HfIn5Sc6 (Immm, #71) by r2SCAN → free-carrier plasma frequency 1.95 eV, vF,rms 2.19 ×10⁵ m/s, ρ·λ 31.0 ×10⁻¹⁶ Ω m², smallest intraband plasma frequency 1.72 eV, ħω_p (max) 2.27 eV, resistivity scaling figure of merit ρλ for the best axis 24.2 ×10⁻¹⁶ Ω m²